First-principles data

formula  space group  case  method  remark  result  measured
K2ScTlI6  R3  Te substituting for I (site 2 of 2), 1 in 24  GGA-PBEsol  -  net spin moment of the cell 1 μB; largest spin moment on one atom 0.386 μB  -
RbNiBr3  P63/mmc  (10-10) surface, 6.3 Å film  PBEsol+SOC  not the ground state  electron affinity 4.2 eV  -
zircon-type holmium orthovanadate(110) slab  -  7.5 Å film  GGA-PBEsol  -  surface energy 0.6 J/m2  -
AgCoNiSb₄  C2/m  -  MVS  -  density of states within about 0.4 eV of the Fermi level 0.492 states/eV per atom  -
Zn5STe4  Imm2  -  GGA-PBEsol  -  mean electron effective mass 0.10 m_e  -
CdZn3Te4  Cm  (010) surface, 8.7 Å film  r²SCAN  -  surface energy 0.3 J/m2  -
CoNi₂Ru(112̄0) slab  P6̄m2  5.1 Å film  r²SCAN  -  net magnetic moment 1.3 μB/atom  -
Ti2Ru3Ga  P4/mmm  (101) surface, 11.5 Å film  GGA-PBEsol  -  work function 3.8 eV  -
Bi₂O₆Sr  P3̄1m  Co-for-Bi substitution, 1 in 6  TASK  doubtful  calculated widest gap near the Fermi level 1.073 eV  undoped Bi2O6Sr (P-31m): optical gap = 2.0 eV (diffuse reflectance)
BaLaNO(100) slab  Pca2₁  11.1 Å film  SevenNet-0 (machine-learned potential)  -  surface energy 0.5 J/m2  -
Al₃InSb₄  P1  -  GGA-PBEsol  -  calculated band gap 0.9 eV  -
BaGe₁₂Pt₄  Im3̄  Al-for-Ge substitution, 4.17% Al  HSE  -  density of states within about 0.4 eV of the Fermi level 0.399 states/eV per atom  -
AgAuCl₄Cs₂F₂  Fmmm  -  HSE  doubtful: two programs disagree under PBEsol  hole mass (harmonic mean over directions) 0.834 m_e  -
rubidium hexatitanate  C2/m  neutral Ti-site vacancy (site 2 of 3), 42-atom cell, from the pure elements  MACE-MPA-0 (machine-learned potential)  -  formation energy 12.5 eV  -
FeGeHf  I4/mmm  -  PBEsol+SOC  -  net magnetic moment 0.5 μB/atom  -
C₅NbTa₄(001) slab  I4/m  4.4 Å film  HSE  -  work function 3.1 eV  -
CuGaHfPd(110) slab  F4̄3m  4.4 Å film  DFT-LDA  doubtful: it includes the strain energy of another functional's geometry  surface energy 2.0 J/m2  -
C₄CrHfTi₂(010) slab  C2/m  7.7 Å film  HSE  -  work function 4.1 eV  -
NbVAu10  C2/m  -  optPBE-vdW  not the ground state  net magnetic moment 0.1 μB/atom  -
BrCl₂Cs₃(112̄0) slab  P3̄m1  12.4 Å film  DFT-LDA  -  calculated band gap 3.7 eV  -
AgAu₂Mg₃Pt₂  R3̄m  -  WC  doubtful: it includes the strain energy of another functional's geometry  energy of mixing from PtAuAg2 and PtAuMg2 in the R-3m structure -39.78 meV/atom  -
B₂GaP₂Sb  P3m1  Si-for-P substitution (next to 3 B and 1 Ga), 1 in 8  HSE  -  calculated widest gap near the Fermi level 0.690 eV; calculated gap between filled and empty levels 0.000 eV  -
Co  P6/mmm  (0001) surface, 5.6 Å film  GGA-PBEsol  -  surface energy 2.6 J/m2  Co (Fm-3m): mean surface energy = 1.95 J/m² (solid-vapour, near melting point)
mercuric sulfide(110) slab  P4₂/mnm  12.7 Å film  HSEsol+SOC  -  ionization energy 6.3 eV  HgS (phase not stated): ionisation energy = 5.9 eV (photoelectric threshold)